| formula | symmetry | theory | remark | result |
|---|---|---|---|---|
| BrCl₆Rb₂Sb | P1̄, triclinic | r2SCAN+rVV10 | - | theoretical lowest direct bandgap 1.11 eV; theoretical band gap including spin-orbit coupling 0.91 eV |
| Mg₂₄Zr₅ | I4̄3m, cubic | r2SCAN | - | 4d-projected electron count per Zr site in the occupied bands 3.6; centroid of the occupied Zr 4d PDOS (EF = 0) -1.15 eV |
| CaLaPtRh | Amm2, orthorhombic | r2SCAN | - | N_3d(EF) of Ca in states/(eV·Ca atom) 0.084; N_5d(EF) of La in states/(eV·La atom) 0.16; N_4f(EF) of La in states/(eV·La atom) 0.021; N_4d(EF) of Rh in states/(eV·Rh atom) 0.13; N_5d(EF) of Pt in states/(eV·Pt atom) 0.062 |
| Ba₃Fe₂O₉Ti | P3̄m1, trigonal | r2SCAN+U | - | avg. Bader charge (Ba) 1.60 e; avg. Bader charge (Fe) 1.94 e; avg. Bader charge (Ti) 2.31 e; avg. Bader charge (O) -1.22 e |
| Ag₅La₆Sb | Immm, orthorhombic | r2SCAN | - | volume per atom 28.3 Å3/atom |
| BrCl₂La | P2₁/m, monoclinic | r2SCAN+rVV10 | - | electron effective mass 39.00 m₀ |
| Ga₃Mg₃Pd | C2/m, monoclinic | r2SCAN | - | ΔHf -0.35 eV per atom |
| AgCaLa | I4mm, tetragonal | r2SCAN | - | principal component of the electric field gradient at the calcium site -0.50 ×10²¹ V/m²; ηQ(Ca) 0.00; magnitude of CQ(Ca) 0.495 MHz; position of the highest-frequency peak in the calcium NQR spectrum 0.106 MHz; principal component of the electric field gradient at the lanthanum site -5.59 ×10²¹ V/m²; ηQ(La) 0.00 |
| CaNSr₂Zn | P4/mmm, tetragonal | r2SCAN+rVV10 | - | shortest Ca–N bond length 2.41 Å; shortest Sr–N bond length 2.62 Å; shortest Sr–Zn bond length 3.56 Å |
| CaCdLi₂Sb₂ | Pmc2₁, orthorhombic | r2SCAN shifted to the HSE06 gap | - | static refractive index n(0) 3.30; ion-clamped dielectric constant 10.9; n(589 nm) 4.14; optical anisotropy Δn in the long-wavelength limit 0.021; Δn(589 nm) 0.301; energy at which direct absorption first reaches 1 per micrometre 1.35 eV |
| G-phase Ge₇Ni₁₆Zr₆ | - | r2SCAN | - | G-modulus 91.1 GPa; E-modulus 236 GPa; Poisson ratio 0.29; volumetric mass density 8.56 g/cc; bulk modulus under hydrostatic loading 190 GPa; AU 0.00 |
| Al₆HfMo | P4/mmm, tetragonal | r2SCAN | - | 5d-projected electron count per Hf site in the occupied bands 3.7; centroid of the occupied Hf 5d PDOS (EF = 0) -2.39 eV; 4d-projected electron count per Mo site in the occupied bands 5.7; centroid of the occupied Mo 4d PDOS (EF = 0) -2.67 eV; 3p-projected electron count per Al site in the occupied bands 2.1; centroid of the occupied Al 3p PDOS (EF = 0) -4.14 eV |
| CoPt₂Se₆ | C2/m, monoclinic | r2SCAN+rVV10 | - | ΔHf -0.37 eV per atom |
| FHoMoO₄ | P2₁/c, monoclinic | r2SCAN | - | G-modulus 42.5 GPa; E-modulus 111 GPa; Poisson ratio 0.31; volumetric mass density 5.94 g/cc; bulk modulus under hydrostatic loading 95.8 GPa; AU 0.13 |
| Co₃Cs₂F₈ | C2/m, monoclinic | HSE06 | - | maximum magnitude of the atomic-sphere moment μ(Co) 2.65 μB |
| IrPtRh | P3m1, trigonal | r2SCAN | - | Fermi-level DOS including spin-orbit effects 1.26 per eV per atom; cohesive energy with SOC 5.59 eV per atom |
| CuRhTiZn | F4̄3m, cubic | r2SCAN | - | volume per atom 13.7 Å3/atom |
| Ag₂Ca₈Cu | Cm, monoclinic | r2SCAN | - | volume per atom 33.6 Å3/atom |
| GeMnSc₂Si | C2/m, monoclinic | r2SCAN | - | magnitude of CQ(Ge) 48.0 MHz; position of the highest-frequency peak in the germanium NQR spectrum 7.94 MHz; principal component of the electric field gradient at the silicon site 2.57 ×10²¹ V/m²; ηQ(Si) 0.69 |
| HfIrCuSn | F-43m | HSE06 | - | theoretical lowest direct bandgap 1.43 eV; theoretical band gap including spin-orbit coupling 0.69 eV; theoretical smallest same-k valence-to-conduction gap with SOC 1.42 eV |
| BiCl₆Mn | C2, monoclinic | r2SCAN+U+rVV10 | - | avg. Bader charge (Bi) 1.76 e; avg. Bader charge (Mn) 1.61 e; avg. Bader charge (Cl) -0.56 e |
| Cs2SrPu2O7 | I4/mmm | r2SCAN | - | m* of holes parallel to the (001) plane 4.1 m₀ |
| Br₆NiSr₂ | P2₁/c, monoclinic | r2SCAN+U+rVV10 | - | 3d-projected electron count per Ni site in the occupied bands 8.3; occupied Ni 3d band center relative to the valence band maximum -3.27 eV; 4p-projected electron count per Br site in the occupied bands 5.7; occupied Br 4p band center relative to the valence band maximum -1.58 eV |
| Ti3Zn2N | P4132 | r2SCAN | metallic, and in good metals electrons carry most of the heat | bulk/shear modulus ratio 1.46; longitudinal sound velocity 7.03 km/s; sound velocity vT (shear mode) 4.21 km/s; Debye-averaged speed of sound 4.65 km/s; θD 586 K; minimum lattice thermal conductivity 1.5 W m⁻¹ K⁻¹ |